Simulation summary

TiSi2 [Fddd, no. 70], H interstitial migration, no tunneling, with a the shortest axis and c the longest, in the fastest direction, along [010], under 1 bar of H2, as if the solution stayed dilute and no compound formed; r2SCAN+rVV10 + harmonic transition-state theory on rescaled r2SCAN geometries and vibrations (remark: not checked against measurements); common logarithm of the permeability coefficient in atoms per metre per second at 100 °C 6.6; common logarithm of the permeability coefficient in atoms per metre per second at 400 °C 12.2; common logarithm of the permeability coefficient in atoms per metre per second at 800 °C 15.0
W [Pm-3n], O migration by the interstitial mechanism, under 1 bar each of H2O and H2, as if the solution stayed dilute and no compound formed; r2SCAN + harmonic transition-state theory (remark: this method missed its lab check on diffusivities); common logarithm of the permeability coefficient in atoms per metre per second at 100 °C -22.6; common logarithm of the permeability coefficient in atoms per metre per second at 400 °C -3.6; common logarithm of the permeability coefficient in atoms per metre per second at 800 °C 5.3